First-principles data

formula & space group & case & method & largest single-site spin moment (m_max) [μ_B] \\
\hline
LiUN2 & I41/amd & (001) surface, 16.5 Å film & HSE06 hybrid DFT & 0.886 \\
orthorhombic UPO4Cl & Cmcm & (001) face, 3.5 Å thin film & r2SCAN meta-GGA & 1.744 \\